Re(0001) bearing 3.8 terrace Br per nm², etch step *ReBr2 + *Br → ReBr3(g) (the Re is an adatom, and takes Br from the terrace), periodic surface cell, 1.05 nm² in area
functional: RPBE//r2SCAN+rVV10
remark: not checked against measurements
ΔEr to the lowest-energy adsorbed product found: 0.42 eV

Li and Ga co-doped wurtzite ZnO (4.17% and 4.17% of cation sites, respectively), relaxed lattice parameters and positions (zero stress), one Zn44Li2Ga2O48 SQS, no configurational averaging
functional: DFT-r2SCAN
remark: the same calculation in r2SCAN+rVV10 missed its lab check
high-frequency dielectric constant perpendicular to the c axis: 4.22
εzz^∞ (z ∥ c): 4.28

Rh(111) bearing 1.0 terrace F per nm², etch step *RhF2 + *F → RhF3(g) (the Rh is an adatom, and takes F from the terrace), periodic surface cell, 0.99 nm² in area
functional: r2SCAN+rVV10
remark: not checked against measurements; a higher saddle may lie on the way; a structure isn't fully relaxed; r2SCAN+rVV10's magnetism here may be an artefact; the open-shell product is less sure
overall barrier including desorption (largest rise from any state to a later one): 4.10 eV

two-atom system of uncharged Ca and In in free space, lowest-energy electronic solution found, head-on encounter, energy as ECM
functional: scalar-relativistic LDA
remark: not checked against measurements
closest-approach distance at 1000 eV: 0.598 Å
closest-approach distance at 3000 eV: 0.4074 Å